Crystal & System & Functional & Remark & Result \\
\hline
5-layer stack of WS2 in AbA CaC BcB CaC AbA stacking & stacking notation starts at the bottom, capitals mark anions & HSE06 on r2SCAN+rVV10 geometries & not checked against measurements & difference in mean electrostatic potential at the atomic sites (layer 2 minus layer 1, counted from the bottom) 54.4 mV; difference in mean electrostatic potential at the atomic sites (layer 3 minus layer 2, counted from the bottom) 49.2 mV; difference in mean electrostatic potential at the atomic sites (layer 4 minus layer 3, counted from the bottom) -49.2 mV; difference in mean electrostatic potential at the atomic sites (layer 5 minus layer 4, counted from the bottom) -54.4 mV \\
a-InGaZnO4 model prepared by cooling at 270 K/ps & O atom (bonded to 2 Ga and 1 Zn; 2.90 Å from the defect) at an O vacancy (charge 0; the missing O was bonded to 2 In and 1 Ga; nearest metals In at 1.0 Å, In at 2.2 Å, Ga at 2.9 Å, Ga at 3.4 Å and Zn at 3.7 Å) & r²SCAN & such values missed their lab check; a learned potential made the glass; the structure isn't a minimum in HSE06 & ¹⁷O C_Q 3.92 MHz; asymmetry parameter η of the electric field gradient tensor 0.69 \\
an isolated pair of neutral B and Ir atoms & lowest electronic state found, relative to the separate atoms & scalar-relativistic CCSD(T) & not checked against measurements & V(r = 0.5 Å) 597.1 eV; V(r = 0.6 Å) 333.5 eV \\
amorphous Al2O3 with 7.2×10¹⁴ OH/cm² & tricarbonyl(cycloheptatriene)molybdenum adsorbed on a full inhibitor layer of bis(dimethylamino)dimethylsilane (bound by SiMe2(NMe2)2 + H* → SiC4H12N* + C2H7N; 1.8 per nm²), less one molecule per cell,, surface cell area 1.11 nm² & transition-state theory on rev-vdW-DF2//r2SCAN+rVV10 & not checked against measurements; one patch of a glass that a learned potential made; the slab has a lower form; with estimated vibrations & Arrhenius activation energy Ea,des for desorption of the intact molecule, T = 250 °C 0.82 eV; log10(k_des/s⁻¹) for molecular desorption at 150 °C 9.4; log10(k_des/s⁻¹) for molecular desorption at 250 °C 11.3; log10(k_des/s⁻¹) for molecular desorption at 350 °C 12.6 \\
reaction RhHF5* + H* → RhF5* + H2* on the Al/Rh-terminated RhAl(110) surface & - & r2SCAN+rVV10//rev-vdW-DF2 & this method puts whole depositions too far uphill; the surface itself rearranges & ΔEr (each adsorbed species calculated separately) -1.55 eV \\
reaction Rh(hfac)(CO)* → Rh(hfac)* + CO* on Rh(211) & hfac: hexafluoroacetylacetonate & rev-vdW-DF2 & this method puts whole depositions too far uphill & ΔEr (each adsorbed species calculated separately) -0.17 eV \\
amorphous InGaZnO_x (In/Ga/Zn molar ratio 1/1/4) & O atom (bonded to 1 Ga and 3 Zn; 3.62 Å from the defect) at interstitial H (charge -1; as a hydroxyl; nearest metals Zn at 2.5 Å, Zn at 2.5 Å, Zn at 2.5 Å, Zn at 2.6 Å and Zn at 3.1 Å) & HSE06 on r2SCAN geometries & such values missed their lab check; a learned potential made the glass; metals trap two of the electrons, and in HSE06 such forms are almost never as stable as charge +1 & ¹⁷O C_Q 2.01 MHz \\
Co substituting for Ru at the Σ3 (111)[1-10] symmetric tilt grain boundary in CsCl-type RuAl & 3.24 solute atoms per nm² & PBEsol + Landauer transport & the same calculation in r2SCAN missed its lab check on pure metals' clean boundaries; the functionals differ widely on the added resistance; what a magnetic solute adds depends strongly on the functional; the functionals differ on the solute's moment; may not be converged; its magnetic state is unsure & change in specific resistance relative to the clean grain boundary -0.29 fΩ m²; area-normalized resistance 1.20 fΩ m²; mean reflection coefficient for electrons 62.5 %; Landauer conductance per unit cross-sectional area 0.5194 ×10¹⁵ S/m² \\
ZnCl2(100) (δ polymorph) & reaction Zn(NMe3)2* + 2 Cl* → Zn vacancy + ZnCl2(NMe3)2(g) at a top Zn atom (originally bonded to 4 Cl), 1.82 nm² supercell & ωB97M-V//r2SCAN+rVV10 & not checked against measurements; a state may be metastable; includes a rearrangement of the surface & E_des of the etch product 1.75 eV \\
intermediate of the gas-phase reaction RuCp2 + Si(OH)3(Si(OH)3) → Ru(Si(OH)3)Cp + Si(OH)3(cyclo[CHCHCHCHCH]) & singlet, whose only reacting bonds are the old Ru-C and the new Ru-Si; second reactant: a molecular model of an oxygen vacancy, which is an Si-Si bond; surface modeled: silica & ωB97X-D3(BJ) & - & S − ΣS(free reactants) at 298 K, 1 bar -195.1 J/(mol K); Ru–Si bond length (additional bond between the reactants) 2.34 Å; Ru–Si Mayer BO (additional inter-reactant bond) 0.86; Hirshfeld group charge Q of the atoms originating from the first reactant 0.32 e \\
gas-phase DEA channel SO(OH)2 + e⁻ → SO(OH)⁻ + OH & parent molecule: sulfurous acid & ωB97M-V//ωB97X-D3(BJ) & not checked against measurements & thermodynamic threshold energy at 0 K 2.13 eV \\
gaseous SeMe(SH)⁻ & doublet, anion of: methyl(sulfanyl)selenium & ωB97X-D3(BJ) & - & zero-point energy 1.220 eV; smallest harmonic wavenumber 59 cm⁻¹; largest harmonic wavenumber 3155 cm⁻¹ \\